Ge3TeSe2 in P3m1 by r²SCAN+rVV10 and r²SCAN -> elastic constant C11 106 GPa, elastic constant C12 25.9 GPa, elastic constant C13 24.1 GPa, elastic constant C33 38.5 GPa, elastic constant C44 35.0 GPa, elastic constant C14 22.1 GPa
ilmenite-type MgSiO₃ by r2SCAN meta-GGA -> one-dimensional r.m.s. amplitude of vibration of magnesium atoms at 0 K 0.047 Å, one-dimensional r.m.s. amplitude of vibration of silicon atoms at 0 K 0.038 Å, one-dimensional r.m.s. amplitude of vibration of oxygen atoms at 0 K 0.048 Å
monoclinic Ca₂P₂S₆ in P2₁/c, hole-type charge carriers by r²SCAN with spin–orbit coupling -> thermopower at 900 K for a doping level of 1e+18 cm⁻³ 793 μV/K, thermopower at 900 K for a doping level of 1e+19 cm⁻³ 595 μV/K, thermopower at 900 K for a doping level of 1e+20 cm⁻³ 396 μV/K, thermopower at 900 K for a doping level of 1e+21 cm⁻³ 197 μV/K
tetragonal Sr₂ZnIrO₆ in I4/m by r2SCAN meta-GGA (remark: without LO-TO splitting) -> highest Γ-point phonon frequency 762 cm⁻¹
AlB2-type BaGa₂ by r2SCAN meta-GGA -> F_vib(50 K) 19 meV per atom, F_vib(100 K) 12 meV per atom, F_vib(200 K) -16 meV per atom, F_vib(298 K) -56 meV per atom, F_vib(600 K) -223 meV per atom, F_vib(1000 K) -505 meV per atom
orthorhombic MgZn₂S₃ in Imm2, hole-type charge carriers by HSE06 with spin–orbit coupling -> thermopower at room temperature for a doping level of 1e+18 cm⁻³ 597 μV/K, thermopower at room temperature for a doping level of 1e+19 cm⁻³ 400 μV/K, thermopower at room temperature for a doping level of 1e+20 cm⁻³ 218 μV/K, thermopower at room temperature for a doping level of 1e+21 cm⁻³ 82 μV/K
monoclinic TlH₅P₂O₈ in C2/c, electron transport by r²SCAN with spin–orbit coupling -> thermopower at 900 K for a doping level of 1e+18 cm⁻³ -757 μV/K, thermopower at 900 K for a doping level of 1e+19 cm⁻³ -559 μV/K, thermopower at 900 K for a doping level of 1e+20 cm⁻³ -360 μV/K, thermopower at 900 K for a doping level of 1e+21 cm⁻³ -161 μV/K
rhombohedral Bi₂SeS₂ in R-3m by HSE06 with spin–orbit coupling -> Sa (undoped, 300 K) -684 μV/K, Sa (undoped, 600 K) -335 μV/K, Sa (undoped, 900 K) -230 μV/K, intrinsic c-axis thermopower at 600 K 424 μV/K, intrinsic c-axis thermopower at 900 K 441 μV/K
Sr2EuRuO6 in P21/c by r2SCAN meta-GGA -> highest phonon frequency ω_max 712 cm⁻¹, centroid of the phonon DOS 292 cm⁻¹, ΘD from the first moment of the phonon DOS 560 K, largest phonon band gap 92 cm⁻¹, zero-point vibrational energy (ZPVE) 54.3 meV per atom, constant-volume specific heat (Cv, 298 K) 0.393 J/g·K
hexagonal V₄AuGaC₂ in P-6m2 by r2SCAN meta-GGA -> Drude plasma frequency 3.3 eV, rms Fermi velocity 0.34 ×10⁶ m/s, ω_log 28 meV, root-mean-square phonon energy ħω_2 weighted by electron–phonon coupling 39 meV, electron-phonon coupling constant λ times mean square phonon energy 400 meV², median phonon energy weighted by α²F(ω)/ω 31 meV
rhombohedral AgPS₂ in R-3 by r2SCAN meta-GGA -> constant-volume specific heat (Cv, 298 K) 0.440 J/g·K
monoclinic SrGaTaO₅ in C2/c by r2SCAN meta-GGA -> wavenumber ν̃ of the most intense IR line 547 cm⁻¹, intensity of the strongest IR band 1735 km/mol, total infrared absorption intensity 8926 km/mol, highest polar LO phonon frequency 800 cm⁻¹
CaZrO3 in R-3 by r2SCAN meta-GGA (remark: without LO-TO splitting) -> highest Γ-point phonon frequency 653 cm⁻¹
C14 MoBe2 in P63/mmc by r2SCAN meta-GGA -> one-dimensional r.m.s. amplitude of vibration of molybdenum atoms at 298 K 0.048 Å, one-dimensional r.m.s. amplitude of vibration of beryllium atoms at 298 K 0.071 Å
trigonal Ca₃Ga₃TaSi₂O₁₄ in P321 by r2SCAN meta-GGA -> root mean square atomic displacement (Ca, ∥ c, 298 K) 0.099 Å, root mean square atomic displacement (Ca, ⊥ c, 298 K) 0.139 Å, root mean square atomic displacement (Ga, ∥ c, 298 K) 0.076 Å, root mean square atomic displacement (Ga, ⊥ c, 298 K) 0.081 Å, root mean square atomic displacement (Ta, ∥ c, 298 K) 0.065 Å, root mean square atomic displacement (Ta, ⊥ c, 298 K) 0.074 Å
NbAu2 in P6/mmm by r2SCAN meta-GGA -> mean phonon frequency ⟨ω⟩ for Nb atoms 144 cm⁻¹, mean phonon frequency ⟨ω⟩ for Au atoms 119 cm⁻¹
CaZn2N2 in P-3m1, at 600 K by r2SCAN meta-GGA -> lattice thermal conductivity κL in the a direction 4.9 W/mK, LTC along the b-axis 4.9 W/mK, c-axis phonon thermal conductivity kph 3.9 W/mK
LiYGa4 in P-6m2 by HSE06 with spin–orbit coupling -> thermopower of the undoped material at room temperature assuming DOS-proportional scattering -2 μV/K, thermopower of the undoped material at 600 K assuming DOS-proportional scattering 7 μV/K, thermopower of the undoped material at 900 K assuming DOS-proportional scattering 20 μV/K
orthorhombic LiSmEu₂O₄ in Pnma by r2SCAN meta-GGA -> rms displacement of Li along the a axis at 298 K 0.093 Å, rms displacement of Li along the b axis at 298 K 0.103 Å, root mean square atomic displacement (Li, ∥ c, 298 K) 0.086 Å, rms displacement of Sm along the a axis at 298 K 0.069 Å, rms displacement of Sm along the b axis at 298 K 0.061 Å, root mean square atomic displacement (Sm, ∥ c, 298 K) 0.066 Å
trigonal YInSe₃ in P3m1 by r²SCAN+rVV10 -> highest phonon frequency ω_max 266 cm⁻¹, frequency of the highest longitudinal optical (LO) mode at the Γ point 266 cm⁻¹, centroid of the phonon DOS 137 cm⁻¹, ΘD from the first moment of the phonon DOS 263 K, largest phonon band gap 23 cm⁻¹, zero-point vibrational energy (ZPVE) 25.5 meV per atom
tetragonal Zn₃CoAl₈O₁₆ in P-4m2 by r²SCAN+U -> root mean square atomic displacement (O, ∥ c, 298 K) 0.062 Å, root mean square atomic displacement (O, ⊥ c, 298 K) 0.061 Å
ZnS in P3m1 by r2SCAN meta-GGA (remark: signs depend on the cell's orientation) -> r33^el -1.54 pm/V, r13^el 0.69 pm/V, r51^el 0.68 pm/V, r22^el 0.00 pm/V
monoclinic KLiYF₅ in P2₁/c by r2SCAN meta-GGA -> most intense Raman peak 435 cm⁻¹, strongest Raman peak area as % of total spectral area 19, Raman scattering efficiency S of the strongest mode 5.2 ×10⁻⁹ per cm per sr, sum of the scattering efficiencies of all Raman lines 28 ×10⁻⁹ per cm per sr, mean optical dielectric constant 2.14
monoclinic Na₄CoTeO₆ in P2/c by r²SCAN+U -> highest phonon frequency ω_max 681 cm⁻¹, frequency of the highest longitudinal optical (LO) mode at the Γ point 679 cm⁻¹, centroid of the phonon DOS 327 cm⁻¹, ΘD from the first moment of the phonon DOS 627 K, largest phonon band gap 9 cm⁻¹, zero-point vibrational energy (ZPVE) 60.8 meV per atom